Simulation summary

Task: estimate the WC result for the (100) surface plane of In4Ag [I4/m] (3.4 Å film).
Answer: work function 4.0 eV

Q: What does GGA-PBEsol give for the (11-20) surface plane of GaHf4GeC2 [P-6m2] (4.9 Å film)?
A: The work function is 3.5 eV.

Task: estimate the HSE06 hybrid DFT result for the (11-20) surface of RhCo3Ni2 [P3m1] (6.3 Å film).
Answer: work function 4.2 eV

Task: estimate the GGA-PBEsol result for a thin (001)-oriented layer of moly disilicide (about 8 Å thick, with Al for the outermost Si).
Answer: work function 3.4 eV

Task: estimate the r2SCAN meta-GGA result for a thin (110)-oriented layer of Cr3V5 (about 8 Å thick, with Mo for the outermost Cr).
Answer: work function 4.9 eV

Q: What does HSE06 hybrid DFT give for the (110) surface plane of Zn8Hf [I4/mmm] (11.7 Å film)?
A: The work function is 4.2 eV.

Task: estimate the r2SCAN meta-GGA result for the (010) surface plane of AgSrBa2 [Pnma] (11.1 Å film).
Answer: work function 2.3 eV

Q: What does GGA-PBEsol give for the (010) surface plane of Ni2TiNa2S4 [C2/m] (7.0 Å film)?
A: The work function is 4.6 eV.

Q: What does r2SCAN meta-GGA give for the (100) surface of ScPtIn2 [I4/mmm] (11.2 Å film)?
A: The work function is 4.0 eV.

Q: What does r2SCAN meta-GGA give for the (100) surface plane of VTiO4 [I4_1md] (9.7 Å film)?
A: The work function is 5.6 eV.

Q: What does BEEF-vdW give for a (100) film of YTe2 (about 11 Å thick, with S for the outermost Te)?
A: The work function is 6.0 eV.

Q: What does HSE06 hybrid DFT give for a thin (100)-oriented layer of ZnPt2Rh (about 8 Å thick ({110} on the underlying tetragonal axes)) (remark: doubtful)?
A: The work function is 5.1 eV.